Calculated properties

According to PBE0-D3(BJ)//ωB97X-D3(BJ), the exchange reaction Ta(CH3)3Cl2(g) + AlCl3(g) → Ta(CH3)2Cl3(g) + Al(CH3)Cl2(g) (remark: not checked against measurements) has an enthalpy change from reactants to products at 298 K of -18.9 kJ/mol.

At the PBE0-D3(BJ)//ωB97X-D3(BJ) level, the gas-phase ligand exchange Pt(CH3)3Cp + AlCl3 → Pt(CH3)3Cl + AlCpCl2 (remark: not checked against measurements) shows an enthalpy change from reactants to products at 298 K of 85.5 kJ/mol.